Simulation summary

tetragonal TiO2 (space group No. 136), decohesion between adjacent (110) planes, rutile structure, cleaved between atomic layers 0.71 Å apart, both surfaces O-terminated by r²SCAN -> rigid decohesion energy at an opening of 0.15 Å 0.156 J m-2, rigid decohesion energy at an opening of 0.3 Å 0.490 J m-2, rigid decohesion energy at an opening of 0.45 Å 0.878 J m-2, rigid decohesion energy at an opening of 0.6 Å 1.260 J m-2, rigid decohesion energy at an opening of 0.8 Å 1.712 J m-2, rigid decohesion energy at an opening of 1.05 Å 2.163 J m-2
tetragonal AlTi (space group No. 123), decohesion between adjacent (111) planes, L10 phase, interplanar spacing 2.31 Å at the cut, each face terminated by both Ti and Al by r²SCAN (remark: r2SCAN probably overstates the clean faces' magnetism) -> rigid decohesion energy at an opening of 0.15 Å 0.097 J m-2, rigid decohesion energy at an opening of 0.3 Å 0.335 J m-2, rigid decohesion energy at an opening of 0.45 Å 0.640 J m-2, rigid decohesion energy at an opening of 0.6 Å 0.988 J m-2, rigid decohesion energy at an opening of 0.65 Å 1.107 J m-2, rigid decohesion energy at an opening of 0.8 Å 1.460 J m-2
cubic Al (space group No. 225), (111) cleavage through a layer of substitutional Pb on Al sites, Pb areal density 3.63 nm⁻², i.e. 1 per 4 in-plane primitive cells, uncharged cell, interlayer spacing 2.30 Å at the cut by r²SCAN -> energy per unit area to pull the two halves far apart without relaxation 1.279 J m-2
cubic Si (space group No. 227), (111) cleavage through a layer of substitutional N on Si sites, N areal density 1.95 nm⁻², i.e. 1 per 4 in-plane primitive cells, uncharged cell, interlayer spacing 2.36 Å at the cut by r²SCAN -> rigid decohesion energy at an opening of 2.2 Å 2.958 J m-2, energy per unit area to pull the two halves far apart without relaxation 3.102 J m-2
hexagonal Co (space group No. 194), decohesion between adjacent (10-10) planes, cleaved between atomic layers spaced 1.42 Å apart by GGA-PBEsol -> rigid decohesion energy at an opening of 0.15 Å 0.180 J m-2, rigid decohesion energy at an opening of 0.3 Å 0.604 J m-2, rigid decohesion energy at an opening of 0.45 Å 1.141 J m-2, rigid decohesion energy at an opening of 0.52 Å 1.406 J m-2, rigid decohesion energy at an opening of 0.6 Å 1.708 J m-2, rigid decohesion energy at an opening of 0.8 Å 2.424 J m-2
AlN (space group P63mc), cleavage through a sheet of interstitial Li in the (10-10) plane, wurtzite structure, 1.62 Li per nm² or 1 per 4 primitive cells of the plane, neutral cell, cut between atomic planes 1.79 Å apart, with Al and N outermost on both sides by r²SCAN -> energy per unit area to pull the two halves far apart without relaxation 4.963 J m-2
tetragonal Al3Ti (space group No. 139), decohesion between adjacent (110) planes, D022 structure, cut between atomic planes 1.35 Å apart, with Al outermost on one side and Ti and Al on the other by r²SCAN (remark: r2SCAN probably overstates the clean faces' magnetism) -> rigid decohesion energy at an opening of 1.4 Å 2.882 J m-2, rigid decohesion energy at an opening of 1.9 Å 3.476 J m-2, rigid decohesion energy at an opening of 2.6 Å 3.805 J m-2, rigid decohesion energy at an opening of 3.6 Å 3.954 J m-2, energy per unit area to pull the two halves far apart without relaxation 4.016 J m-2
TiSi2 (space group Fddd), cleavage on the (011) plane, C54 structure, axes b < a < c, cut between atomic planes 2.08 Å apart, with Ti and Si outermost on both sides by r²SCAN (remark: r2SCAN probably overstates the clean faces' magnetism) -> rigid decohesion energy at an opening of 0.15 Å 0.142 J m-2, rigid decohesion energy at an opening of 0.3 Å 0.483 J m-2, rigid decohesion energy at an opening of 0.45 Å 0.924 J m-2, rigid decohesion energy at an opening of 0.54 Å 1.205 J m-2, rigid decohesion energy at an opening of 0.6 Å 1.394 J m-2, rigid decohesion energy at an opening of 0.8 Å 1.995 J m-2
monoclinic HfO2 (space group No. 14), decohesion between adjacent (001) planes, baddeleyite-type, setting with a < b < c and β = 100°, cut at an interlayer spacing of 0.21 Å, O termination on both faces by r²SCAN -> rigid decohesion energy at an opening of 0.15 Å 0.189 J m-2, rigid decohesion energy at an opening of 0.3 Å 0.630 J m-2, rigid decohesion energy at an opening of 0.45 Å 1.179 J m-2, rigid decohesion energy at an opening of 0.49 Å 1.332 J m-2, rigid decohesion energy at an opening of 0.6 Å 1.748 J m-2, rigid decohesion energy at an opening of 0.8 Å 2.452 J m-2
cubic CoSi2 (space group No. 225), decohesion between adjacent (100) planes, fluorite, interlayer spacing at the cut 1.33 Å, complementary Co and Si terminations by r²SCAN (remark: r2SCAN probably overstates the clean faces' magnetism) -> rigid decohesion energy at an opening of 1.4 Å 3.467 J m-2, rigid decohesion energy at an opening of 1.9 Å 4.300 J m-2, rigid decohesion energy at an opening of 2.6 Å 4.866 J m-2, rigid decohesion energy at an opening of 3.6 Å 5.132 J m-2, energy per unit area to pull the two halves far apart without relaxation 5.243 J m-2
cubic Rh (space group No. 225), brittle cleavage on a (111) plane containing an interstitial nitrogen layer, N areal density 4.0 nm⁻², i.e. 1 per 4 in-plane primitive cells, uncharged cell, interlayer spacing 2.19 Å at the cut by r²SCAN -> rigid decohesion energy at an opening of 0.25 Å 0.377 J m-2, rigid decohesion energy at an opening of 0.45 Å 0.929 J m-2, rigid decohesion energy at an opening of 0.65 Å 1.478 J m-2, rigid decohesion energy at an opening of 0.9 Å 2.046 J m-2, rigid decohesion energy at an opening of 1.4 Å 2.761 J m-2, rigid decohesion energy at an opening of 2.2 Å 3.222 J m-2
Ir (space group Fm-3m), cleavage on the (211) plane, cut between atomic planes 0.78 Å apart by r²SCAN -> rigid decohesion energy at an opening of 1.4 Å 4.425 J m-2, rigid decohesion energy at an opening of 1.9 Å 5.306 J m-2, rigid decohesion energy at an opening of 2.6 Å 5.940 J m-2, rigid decohesion energy at an opening of 3.6 Å 6.250 J m-2, energy per unit area to pull the two halves far apart without relaxation 6.340 J m-2